At the HSE06 level, AcICl₃ [No. 11] shows a calculated smallest valence-to-conduction band separation at the same k-point of 2.29 eV.
According to HSE06, Lu₂GeO₅ [No. 15] has a calculated smallest valence-to-conduction band separation at the same k-point of 5.49 eV, a ρ of 7.53 g/cm³ and an energy above the convex hull of competing phases of 7 meV/atom.